- VSiP (P4/nmm, tetragonal): r2SCAN net magnetic moment μ 0.00 μB per atom
- CaGaSi (P6$_{3}$/mmc, hexagonal): r2SCAN average volume per atom 21.4 Å³/atom
- Sc$_{2}$Cd$_{6}$SnC (R$\bar{3}$m, rhombohedral), wavelength: 532, thickness: 10: PBEsol, from the optical spectrum free-carrier plasma energy 4.58 eV
- K$_{6}$CdTe$_{4}$ (P6$_{3}$mc, hexagonal): r²SCAN+rVV10 min. optical phonon freq. (Γ point) 38 cm^-1, maximum phonon frequency ω$_{max}$ at Γ (with NAC) 166 cm^-1, mean wavenumber of the polar vibrational modes 104 cm^-1
- AuReO4 (P3121), element: O: r²SCAN, with a core hole site-averaged oxygen 1s XPS binding energy calculated with a core hole 529.61 eV, range of O 1s core-level binding energies across sites 0.75 eV
- Mg$_{2}$SbI (I$\bar{4}$2d, tetragonal): PBEsol average volume per atom 35.6 Å³/atom
- silver cyanate (P2$_{1}$/m, monoclinic): r²SCAN, of the electrons alone double refraction 0.345, refr. index 1.862
- VRhSi (Pnma, orthorhombic): time-dependent LDA main EELS peak energy (TDDFT) 22.5 eV